Simulation summary

Crystal & Case & Functional & Remark & Result \\
\hline
amorphous In-Zn oxide (In:Zn = 2:1) & O atom (bonded to 3 In; to 3 In and 1 Zn without the defect; 1.87 Å from the defect) at an O vacancy (charge +2; the missing O was bonded to 3 In; nearest metals In at 2.1 Å, In at 2.5 Å, In at 2.8 Å, Zn at 3.0 Å and Zn at 3.3 Å) & HSE06 on r2SCAN geometries & such values missed their lab check; a learned potential made the glass; includes a lasting rearrangement of the glass; the sign means little, as η is near 1 & quadrupole coupling C_Q of ¹⁷O -3.65 MHz \\
(0001) face of hexagonal-phase La$_{2}$O$_{3}$ after hydroxylation, with OH at an areal density of 10.0 nm⁻² & F atom (in F5W; bonded to W; F-W 1.90 Å; one of 2 alike) of the adsorbed product of the step O-H* + WF6 → O-WF5* + HF, coverage = 0.83/nm2 & PBEsol ΔSCF on r2SCAN+rVV10 geometries & its lab check passed, but had no case like this; one of several forms of this termination; the surface is metastable, as it has a lower form; the product may have lower forms; a little less sure, as it converged slowly & core-level F 1s binding energy (from the vacuum level of the adsorbate-free surface, calibrated to one measured line) 687.75 eV \\